Simulation summary

rev-vdW-DF2 gives the dissociation of adsorbed CH3CH2I into adsorbed CH2CH2I and H on CO-precovered Mo(110) (10.7 CO per nm²) (1.12 nm² cell) (remark: the barrier may be too high, as the path starts above the reactants' lowest state; further bonds break past the saddle) a carbon-hydrogen distance in the activated complex (bond being broken) of 1.52 Å, a TS imaginary mode frequency with a frozen slab (absolute value) of 1080 cm^-1, a q_Bader(ads) at the TS of -0.05 e and a ZPE correction to E_a,fwd of -0.17 eV. ωB97X-D3(BJ) predicts that the product-side complex in the gas-phase protolytic ligand exchange HfH(CH3O)3 + H2 → HfH2(CH3O)2 + CH3OH (singlet) has a H–O distance (bond formed in the reaction) of 0.97 Å and a Mayer bond order (MBO) of the H–O bond created during the reaction of 0.94. RPBE//rev-vdW-DF2 predicts that the reaction Ru(dmpd)2* → Ru(CH3C(CH)CHC(CH2)CH3)(dmpd)* + H* on Ru(0001) precovered with 0.6 dmpd per nm² (1.59 nm² cell, dmpd: 2,4-dimethylpentadienyl) has a ΔE_TS relative to the clean surface (gas-phase reference for both) of 0.43 eV. r2SCAN-D4/SMD//B3LYP-D4 with no outer waters predicts that the aqueous conversion of [VO(C6H4O2)(OH)2(H2O)]⁻ (distorted octahedral, singlet, ligand bound by 2 phenolic O) to [VO2(C6H5O2)(OH)]⁻ (tetrahedral, singlet, ligand bound by 1 phenolic O, protonated at phenolic O) (balanced by liquid water; ligand, in any protonation state: catecholate) (remark: not checked against measurements) has a standard Gibbs free energy change at 25 °C of -3.6 kJ mol⁻¹. r2SCAN ΔSCF on r2SCAN+rVV10 geometries gives a C atom (bonded to 3 H and N; one of 6 alike) of intact adsorbed HfCp(NMe2)3 on bare m-HfO2(001) surface (coverage 0.95 per nm²) (remark: not checked against measurements; the surface is metastable, as it has a lower form; partly dissociated, with a bond stretched by over 18%; a bond of the surface opens) a binding-energy shift of the C 1s photoelectron line from that of C with 3 H and one N as bonded neighbours in the gaseous HfCp(NMe2)3 precursor of -0.25 eV, an initial-state shift ΔE_init(C 1s) relative to C bonded to 3 H and N in a free CpHf(NMe2)3 molecule of 0.62 eV and a final-state (relaxation) contribution to the C 1s binding-energy shift vs C bound to 3 H and one N in gaseous CpHf(NMe2)3 of -0.87 eV. HSE06 on r2SCAN geometries gives an O atom (bonded to 3 Zn; 3.08 Å from the defect) at an O vacancy (charge +2; the missing O was bonded to 1 Ga and 3 Zn; nearest metals Zn at 2.5 Å, Zn at 2.7 Å, Zn at 2.8 Å, Zn at 2.9 Å and Ga at 3.0 Å) in amorphous ternary oxide containing gallium and zinc in a mole ratio of 1 to 2 (remark: such values missed their lab check; a learned potential made the glass; includes a lasting rearrangement of the glass) a ¹⁷O C_Q of 4.40 MHz. r2SCAN with half a core hole gives an O atom (neighbours Ga at 1.84 Å (which has 4 O), In at 2.10 Å (5 O), In at 2.11 Å (5 O)) in amorphous In-Ga oxide (In:Ga = 2:1) (defect-free, quenched sample 8, 1 eV broadening, energy scale calibrated to ZnO's measured peak) (remark: such values missed their lab check; a learned potential made the glass) an O K-edge absorption onset at a cross section of 0.25 Mb of 532.10 eV, an absorption-weighted mean photon energy ⟨E⟩ at the O K edge from 528 to 548 eV of 538.66 eV and an O K-edge NEXAFS peak energy (sole peak) of 536.8 eV. rev-vdW-DF2 gives an ordered monolayer of the aminosilane C14H16F17NSi (O-H* + R-SiMe2(NMe2) → O-SiMe2R* + HNMe2, R = 1H,1H,2H,2H-perfluorodecyl) on α-quartz SiO2(10-10) with 7.6 vicinal silanols per nm² (2.55 molecules per nm², 2 per cell) (remark: this kind of calculation missed its lab check; such tilts were far too large) an average inclination of the tails to the substrate normal of 44 degrees. HISS gives interstitial H close to the interface of Al2O3 on the As-terminated (001) surface of GaAs (4.4 Å into the amorphous Al2O3 from interface 1, the upper As-terminated (001) face of GaAs against Al2O3, bonded to 1 O at charge +1, bonded to 1 Al at charge -1, Fermi level at the VBM of GaAs, against H2 molecules) (remark: one site in one model; not checked against measurements) a defect formation energy E_f for q = +1 of 0.15 eV. HSE06 (relaxed in HSE06) + transition-state theory with r2SCAN prefactors predicts that interstitial H in amorphous In-Ga-Zn-O with an In:Ga:Zn atomic ratio of 1:4:1 (174-atom sample no. 6) (remark: a learned potential made the glass; the activation energy is too high, to judge by measurements) has a log10 defect diffusivity (cm²/s), 100 °C, E_F at conduction band minimum, trapping at q = -1 of -19.3, a log10 defect diffusivity (cm²/s), 200 °C, E_F at conduction band minimum, trapping at q = -1 of -15.4, a log10 defect diffusivity (cm²/s), 300 °C, E_F at conduction band minimum, trapping at q = -1 of -12.9 and a log10 defect diffusivity (cm²/s), 400 °C, E_F at conduction band minimum, trapping at q = -1 of -11.2. HSE06 on r2SCAN geometries gives an O atom (bonded to 2 Ga and 1 Zn; 2.70 Å from the defect) at an O vacancy with one H 4.1 Å away (charge -1; as H on metal; the missing O was bonded to 2 Ga and 1 Zn; the metals nearest to the vacant site are Zn at 1.3 Å, Ga at 1.4 Å, Ga at 2.5 Å, Ga at 3.3 Å and Ga at 3.7 Å) in amorphous Ga-Zn oxide (Ga:Zn = 2:1) (remark: such values missed their lab check; a learned potential made the glass; metals trap two of the electrons; includes a lasting rearrangement of the glass) a ¹⁷O C_Q of 5.05 MHz. harmonic transition-state theory on r2SCAN+rVV10//rev-vdW-DF2 gives AlH(CH3)(ads) → Al(CH3)(ads) + H(ads) on Al-terminated Ni2Al3(10-11) (remark: the same calculation in rev-vdW-DF2 missed its lab check on barriers) a log10 of the forward rate constant in s⁻¹ at 200 °C of 10.4, a log10 of the forward rate constant in s⁻¹ at 300 °C of 10.9, a log10 of the forward rate constant in s⁻¹ at 400 °C of 11.2 and a base-10 logarithm of the per-site reverse rate constant in s⁻¹ at 300 °C and unit coverages of 9.4.